Simulation summary

- Li$_{5}$Cu(CN)$_{6}$ (P31m, no. 157): r2SCAN volume per atom 13.2 Å³ per atom
- AlVO4 (P21/c): r2SCAN volume per atom 16.7 Å³ per atom
- Ge$_{3}$O$_{4}$F$_{4}$ (Pm, no. 6): r2SCAN+rVV10 Young's modulus E 75 GPa
- TcAl$_{12}$ (Im$\bar{3}$, no. 204): r2SCAN density ρ 3.35 g/cm3, energy relative to competing phases -18 meV atom⁻¹, E$_{coh}$ 3.97 eV atom⁻¹, electronic density of states at the Fermi level N(E$_{F}$) 0.21 per eV per atom
- Be$_{2}$SiC$_{2}$ (P4$_{2}$/nmc, no. 137): r2SCAN density ρ 2.84 g/cm3, E$_{coh}$ 5.61 eV atom⁻¹
- BaNiN (Pnma, no. 62): PBEsol+DMFT at 600 K, paramagnetic DFT+DMFT mass enhancement factor 1.5, Sommerfeld coefficient γ per formula unit from DMFT 7.3 mJ/(mol K²), largest instantaneous local magnetic moment along one axis from DMFT 1.03 μB, maximum persistent local magnetic moment along one axis in the paramagnetic state (DMFT) 0.2 μB, charge gap of the paramagnetic DMFT solution 0.0 eV
- Rb$_{3}$Fe$_{4}$(PO$_{4}$)$_{4}$ (P1, no. 1): r2SCAN (remark: the magnetic order is undecided) total magnetic moment per atom 0.01 μB/atom
- Na$_{6}$MnTe$_{4}$ (P6$_{3}$mc, no. 186), double counting: following, kelvin: 600: PBEsol+DMFT at 600 K, paramagnetic paramagnetic DFT+DMFT gap 2.0 eV, maximum persistent local magnetic moment along one axis in the paramagnetic state (DMFT) 4.8 μB, largest instantaneous local magnetic moment along one axis from DMFT 4.79 μB
- BaWSiN$_{4}$ (I$\bar{4}$, no. 82): HSE06 computed minimum direct band gap 3.63 eV, density ρ 5.36 g/cm3
- CsTlPdF$_{6}$ (F$\bar{4}$3m, no. 216): HSE06 computed minimum direct band gap 3.54 eV
- Ca$_{2}$Ni$_{2}$B (C2/c, no. 15): r2SCAN enthalpy of formation -0.10 eV atom⁻¹
- LiCrVS$_{3}$ (Fddd, no. 70): r2SCAN total magnetic moment per atom 0.00 μB/atom
- Hf$_{2}$Zr$_{4}$BeGa$_{3}$ (Amm2, no. 38): r2SCAN enthalpy of formation -0.46 eV atom⁻¹
- CrO (I4/mmm, no. 139): r2SCAN enthalpy of formation -1.65 eV atom⁻¹
- Zn$_{2}$Ni$_{3}$F$_{12}$ (R$\bar{3}$, no. 148): r2SCAN+U (remark: the magnetic order is undecided) total magnetic moment per atom 0.24 μB/atom
- LiCON (Pca2$_{1}$, no. 29): r2SCAN density ρ 2.97 g/cm3, energy relative to competing phases 208 meV atom⁻¹, E$_{coh}$ 5.17 eV atom⁻¹
- HfZrIrGe (Pmmn, no. 59): PBE total magnetic moment per atom 0.00 μB/atom
- LiSc$_{2}$SbO$_{6}$ (P2$_{1}$/c, no. 14): r2SCAN total magnetic moment per atom 0.00 μB/atom
- HgPd$_{2}$Te$_{3}$ (P$\bar{3}$m1, no. 164): r2SCAN+rVV10 volume per atom 24.5 Å³ per atom
- CdGeO$_{3}$ perovskite: r2SCAN density ρ 7.54 g/cm3, energy relative to competing phases 82 meV atom⁻¹, E$_{coh}$ 4.26 eV atom⁻¹; vs experiment: CdGeO3 (diopside type, C2/c): density 5.7 g/cm³ (direct density measurement)
- FeGeAs$_{2}$ (I$\bar{4}$2d, no. 122): PBE total magnetic moment per atom 0.00 μB/atom
- Ba$_{4}$SrCdBi$_{4}$ (I222, no. 23): PBEsol density ρ 6.40 g/cm3
- NaSrCuC$_{4}$ (Cm, no. 8): DD-r2SCANH with spin-orbit coupling DD-r²SCANH E$_{g}$(min. direct) − E$_{g}$(fundamental) 0.31 eV
- La2GdO4Cl (P4/mmm): r2SCAN+rVV10 computed minimum direct band gap 2.84 eV
- LiV$_{4}$C$_{4}$ (I4/m, no. 87): r2SCAN enthalpy of formation -0.51 eV atom⁻¹
- AuMo$_{2}$S$_{4}$Br (Pmm2, no. 25): r2SCAN+rVV10 density ρ 5.93 g/cm3, energy relative to competing phases 28 meV atom⁻¹, E$_{coh}$ 4.44 eV atom⁻¹
- Sc2PdHgSn2 (R3m): HSE06 volume per atom 22.8 Å³ per atom
- GdRh2B2C (I4/mmm): r2SCAN volume per atom 12.4 Å³ per atom
- Eu2IF3 (P63/mmc): r2SCAN+U, with Eu²⁺ and U = 5 eV bottom of the unoccupied 4f states (r2SCAN+U) 12.2 eV, highest filled 4f level in r2SCAN+U 1.4 eV
- SbTeI (C2/m, no. 12): r2SCAN+rVV10 computed band gap 0.92 eV; vs experiment: SbTeI (phase not stated): optical gap 1.25 eV (along c, light polarised E parallel to c)
- Ir$_{2}$MnAl (P4/mmm, no. 123): r2SCAN magnetisation with non-collinear order allowed 0.00 T, stabilization energy of the lowest collinear or noncollinear state relative to the ferromagnet 70 meV per magnetic atom
- KBa$_{2}$Nb$_{3}$O$_{10}$ (Amm2, no. 38): HSE06 computed minimum direct band gap 3.34 eV